crystal, symmetry, method, result
Ti4Hg2Zn3, I4/mmm, r²SCAN, formation energy -0.17 eV/atom
Rb2GdScO4, Pnnm, r²SCAN+rVV10, largest atomic moment 6.85 μB; magnetisation 0.00 T; lead of parallel spins over the best other order -2 meV per magnetic atom